Q: What does r²SCAN+rVV10 give for Bi5Sb3 (Cm)?
A: The 6s-projected local density of states at the Fermi level per eV per bismuth atom is 0.006, the 6p-projected local density of states at the Fermi level per eV per bismuth atom is 0.025, the 5s-projected local density of states at the Fermi level per eV per antimony atom is 0.004 and the 5p-projected local density of states at the Fermi level per eV per antimony atom is 0.042.

Q: What does r²SCAN give for VRu3 (Pmm2)?
A: The NN V–Ru separation is 2.60 Å and the distance between nearest ruthenium atoms is 2.62 Å.

Task: estimate the r²SCAN result for MnAu14Ga (Amm2).
Answer: Mn-site μ_spin magnitude (incl. SOC) 4.26 μB

Q: What does HSE give for XeF3 (P21/c)?
A: The calculated minimum direct band gap is 4.72 eV, the calculated Eg^SOC is 4.26 eV and the calculated minimum direct band gap with spin-orbit coupling is 4.30 eV.